Relaxed structures from a DFT study of the reaction Si3H8* → SiH3SiH2* + SiH3* on Si-terminated TaSi2(10-12) precovered with 7.9 Br per nm²

They can include metastable forms and reference structures, such as a clean host or a free molecule. Learned potentials proposed many of the starting structures, and made any amorphous part.

A slab (Br12Si60Ta27), relaxed in rev-vdW-DF2 with the first 45 atoms held:
99
Lattice="14.3049 0 0 -4.6427 10.6756 0 0 0 27.5" pbc="T T F"
Si 10.787 1.638 6
Si 6.519 2.264 6.038
Si -0.298 5.197 6
Si 9.74 5.822 6.038
Si 2.923 8.755 6
Si -1.344 9.381 6.038
Si 13.721 0.529 6.488
Si 2.636 4.087 6.488
Si 5.857 7.646 6.488
Ta 8.317 0.564 6.88
Si 4.068 1.101 6.86
Ta 11.538 4.123 6.88
Si 7.289 4.66 6.86
Ta 0.454 7.681 6.88
Si 10.509 8.218 6.86
Ta 0.257 3.004 7.31
Ta 3.478 6.563 7.31
Ta 6.698 10.121 7.31
Ta 1.67 0.107 7.74
Ta 4.891 3.665 7.74
Ta 8.112 7.224 7.74
Si 9.069 3.049 7.759
Si -2.015 6.607 7.759
Si 1.205 10.166 7.759
Si 12.182 1.921 8.132
Si 1.098 5.48 8.132
Si 4.319 9.038 8.132
Si 6.761 2.045 8.581
Si 2.493 2.671 8.62
Si 9.981 5.604 8.581
Si 5.714 6.229 8.62
Si -1.103 9.162 8.581
Si 8.935 9.788 8.62
Si 9.695 0.936 9.069
Si -1.389 4.494 9.069
Si 1.831 8.053 9.069
Si 0.042 1.508 9.442
Si 3.263 5.067 9.442
Si 6.483 8.625 9.442
Ta 4.291 0.971 9.461
Ta 7.512 4.53 9.461
Ta 10.733 8.088 9.461
Ta 10.536 3.411 9.891
Ta -0.548 6.97 9.891
Ta 2.672 10.528 9.891
Ta 11.936 0.513 10.265
Si 5.043 3.434 10.309
Ta 0.855 4.081 10.299
Si 8.271 7.004 10.309
Ta 4.092 7.608 10.332
Si -2.782 10.571 10.339
Si 8.191 2.31 10.685
Si 11.345 5.891 10.686
Si 0.292 9.434 10.691
Si 2.676 2.42 11.142
Si 4.912 10.16 11.075
Si 12.82 3.12 11.165
Si 1.711 6.666 11.217
Si 9.151 9.572 11.193
Si 5.874 5.975 11.277
Si 5.69 1.321 11.707
Si 8.881 4.915 11.724
Si -2.246 8.486 11.793
Ta 0.28 1.435 12.019
Ta 3.457 4.864 12.008
Ta 6.768 8.527 11.959
Si -0.873 5.479 12.065
Si 10.446 1.902 12.184
Si 2.444 9.021 12.19
Ta 6.516 3.737 12.412
Ta 9.724 7.359 12.402
Ta 3.373 0.205 12.462
Si 12.302 0.4 12.836
Ta 7.974 0.834 12.808
Ta 11.13 4.409 12.799
Ta 0.029 7.987 12.815
Si 4.457 7.981 12.934
Si 4.139 2.639 13.197
Si 1.138 5.366 13.182
Si -3.724 9.958 13.238
Si 7.383 6.282 13.272
Si 8.804 3.175 13.472
Si 5.514 10.239 13.471
Si 12.913 2.742 13.745
Si 1.655 3.069 13.655
Si -2.305 6.703 13.708
Si 1.049 10.337 13.703
Br 4.061 6.136 14.336
Br 9.239 8.714 14.775
Br 5.666 3.176 15.008
Br -2.068 10.276 15
Br 0.948 6.954 15.09
Br 9.933 4.065 15.274
Br 9.078 0.125 15.457
Br 7.185 6.356 15.58
Br 12.877 1.918 15.907
Br 1.958 3.192 15.935
Br -2.33 6.776 16.011
Br 1.103 10.364 16.012
